First-principles data

At the RPBE//r2SCAN+rVV10 level, the reaction O-Sn(NMe2)3* + H2O + H2O → O-Sn(NMe2)2(OH)* + HNMe2 + H2O (co-reactant's ligand exchange; following O-H* + Sn(NMe2)4 → O-Sn(NMe2)3* + HNMe2; the grafted Sn is bonded to one O of the surface) on hydroxylated α-cristobalite SiO₂(101) with 4.9 single silanols per nm² (1.63 nm² cell) (remark: not checked against measurements) shows a coadsorption energy Eco-ads of both molecules before they react, negative if bound of -0.61 eV, an energy change on going from the separated reactants to the separated products of -0.52 eV, a best-site reaction energy including product desorption, from separated reactants to separated products (best of the sites found) of -0.59 eV, an energy change from separated reactants to products still adsorbed on the surface of -0.48 eV and a total desorption energy for the two gaseous byproducts of -0.05 eV.

At the rev-vdW-DF2//r2SCAN+rVV10 level, the etch step (*Si)SiHF2 + HF(g) + H2O(g) → *SiH + H2O(g) + SiHF3(g) (HF breaking the last Si-Si back bond, with H2O as the proton's relay) on Si(111) with one H on each top Si atom (1.15 nm² cell) (remark: not checked against measurements) shows an initial-state coadsorption energy E_coads for both molecules (negative values indicate binding) of -0.76 eV, an energy change of reaction, separated reactants to products after desorption of -1.30 eV, a reaction energy with products still adsorbed, relative to the separated reactants of -1.61 eV and a ΔE_des for both gaseous products of 0.31 eV.

At the HSE06-D3(BJ)//r2SCAN+rVV10 with a CCSD(T) cluster correction level, the etch step (*N)2(*NH)Si(OH) + HF(g) + H2O(g) → (*N)2(*NH)SiF + H2O(g) + H2O(g) (HF replacing OH, with H2O as the proton's relay) on β-Si₃N₄(0001) slab capped with 6.0 NH₂/nm² and 6.0 NH/nm² (1.50 nm² cell) (remark: not checked against measurements) shows an E(slab with both reactants co-adsorbed) − E(slab) − ΣE(isolated molecules) of -1.15 eV, a ΣE(isolated products) − ΣE(isolated reactants) of -0.22 eV, a relative energy of the adsorbed product state (separated reactants = 0) of -1.16 eV and a product desorption energy (total for both gas molecules) of 0.94 eV.